Computed values

Task: estimate the r2SCAN result for MnCo3N [Pm-3m].
Answer: field gradient Vzz (Mn) 0.00 ×10²¹ V/m², field gradient Vzz (Co) 0.62 ×10²¹ V/m², field gradient's asymmetry (Co) 0.00, quadrupole coupling size (Co) 6.25 MHz, highest NQR line (Co) 1.34 MHz and field gradient Vzz (N) 0.00 ×10²¹ V/m²

Q: What does r2SCAN+rVV10 shifted to the HSE06 gap give for C7H7Br [P21]?
A: The onset of direct absorption at 1 per μm is 4.62 eV, the calculated onset above band gap is 0.30 eV, the onset of direct absorption at 10 per μm is 4.63 eV, the direct absorption at 589 nm is 0.00 per μm and the efficiency of an ideal solar cell 0.5 μm thick by direct absorption is 0.0 %.

Q: What does r2SCAN give for Y2NiAs [Amm2]?
A: The shear modulus is 53.8 GPa, the Young's modulus is 135 GPa, the Poisson ratio is 0.25, the density is 6.06 g/cm³, the hydrostatic bulk modulus is 90.7 GPa and the universal anisotropy index is 0.16.

Task: estimate the r2SCAN result for AuSb [Fm$\bar{3}$m].
Answer: interband ε2 (0.5 eV) 31, interband ε2 (0.75 eV) 32, interband ε2 (1 eV) 26, interband ε2 (1.25 eV) 21, interband ε2 (1.5 eV) 18 and interband ε2 (2 eV) 17